First-principles data

## wurtzite gallium(III) nitride, Ge_Ga-P_N associate, charge +1, Cs symmetry, local vibrational mode: the 2nd highest of 3, in a phonon gap
HSE06 at r2SCAN's lattice results
remark: its lab check passed, but had no case like this
ν_harm: 468 1/cm

## complex formed between Ti(CH₃)Cl₃ and CH₃ prior to the gas-phase abstraction yielding Ti(CH₃)Cl₂ and CH₃Cl, doublet
PBE0-D3(BJ)//ωB97X-D3(BJ) results
remark: not checked against measurements
ΔH(298 K) relative to separated reactants: -9.7 kJ/mol

## gas-phase oxidative addition MoHCp(CO)2 + HCl → MoH2CpCl(CO)2
CCSD(T)//ωB97X-D3(BJ) results
remark: the same calculation in ωB97M-V missed its lab check on transition metals' reaction enthalpies
H(products) − H(reactants) at 298 K: -132.2 kJ/mol

## HfO2/SiO2 on Si0.75Ge0.25(001) strained to Si, Si atom (bonded to 2 Si at 2.31 to 2.35 Å and 1 Ge at 2.40 Å; 2.4 Å from the defect's centre; 1.7 Å into the Si0.75Ge0.25 from the Si0.75Ge0.25/SiO2 interface at the channel's upper face) at a Si vacancy with added 3 H (charge -1; 3.2 Å into the Si0.75Ge0.25 from the Si0.75Ge0.25/SiO2 interface at the channel's upper face) in a stack
HSE results
remark: one small model of the interface; the alloy is an ordered stand-in
IAO partial charge on Si in the ground state: -0.34 e

## reaction Ni(iPr-amd)2* → Ni(iPr-amd)* + iPr-amd* on Al-terminated Ni2Al3(10-11), iPr-amd: N,N'-diisopropylacetamidinate
rev-vdW-DF2 results
remark: this method puts whole depositions too far uphill
reaction energy relative to isolated adsorbed species, without coadsorbate interactions: -1.27 eV

## substrate-free HfO₂ film with a thickness of 6 cation layers, cut parallel to the (100) plane of the polar Pca21 crystal, polar axis c, 1×2 cell, bare, doped with 2 Dy for Hf and 1 O vacancy per 51 Å² cell, dopants in the second cation layer
LDA on r2SCAN+rVV10 geometries results
remark: not checked against measurements
E_sol per Dy (bixbyite Dy₂O₃ → monoclinic HfO₂): 0.205 eV per Dy
vacuum-level step change ΔΔE_vac (doped minus undoped, dopant side minus opposite side): -0.07 eV

## freestanding AlN thin film with (0001) orientation and 7 cation layers derived from the wurtzite structure (P63mc), 2×2 cell, with 3 × (OH⁻ added on the positive face and H⁺ added on the negative face), doped with 1 Sc for Al per 33 Å² cell, dopants in the outermost cation layer at the polarization's negative face
r2SCAN+rVV10 results
remark: not checked against measurements
solution energy (taking up rock-salt ScN and giving off wurtzite AlN): 1.603 eV per Sc

## OH adsorbed on hydroxylated α-Al2O3(0001), with 5.1 terminal OH and 5.1 bridging OH per nm², coverage 0.73 per nm², intact
RPBE-D3//r2SCAN+rVV10 results
remark: not checked against measurements; the gap nearly closes, so it's sensitive to the cell and method; at best metastable, as a reacted form is lower in r2SCAN+rVV10; a bond of the surface opens
electronic adsorption energy ΔE_ads, exothermic negative: -1.31 eV

## 4H-silicon carbide (P6₃mc), Ir_C, 4H polytype, quasi-cubic (k) C site, charge -1, Ir relaxed off the site, no free-carrier scattering, 1e20 defects/cm³, averaged over directions
r2SCAN + T-matrix and Boltzmann transport results
remark: this method missed its lab check on dopants that give free carriers; the defect's scattering is probably a little low
lattice contribution to the thermal conductivity at 200 K: 151 W/mK
lattice contribution to the thermal conductivity at 400 K: 92.4 W/mK
lattice contribution to the thermal conductivity at 600 K: 70.1 W/mK

## Zn4SeS3 (P-43m), Si on S's site, an ordered alloy, in the growth that favours it most, with chemical potentials relative to the elements of 0 eV for Si and -1.97 eV for S
r2SCAN with HSE06 band edges results
remark: an unsure finite-size correction; not checked against measurements
formation energy at the VBM for charge state +4: 0.29 eV

## In-Zn-O in the amorphous phase (In:Zn at. ratio 1:5), Zn atom (bonded to 4 O at 1.92 to 2.08 Å), defect-free, quenched sample 3
r²SCAN results
remark: such values missed their lab check; a learned potential made the glass
C_Q(⁶⁷Zn): 21.9 MHz
electric field gradient asymmetry parameter: 0.41

## F diffusion along the Σ7 (321)[-111] symmetric tilt grain boundary in bcc Mo
GGA-PBEsol results
remark: the same calculation in r2SCAN missed its lab check
energy barrier for interstitial fluorine migration parallel to [-111]: 0.46 eV
energy barrier for interstitial fluorine migration parallel to [1-45]: 2.61 eV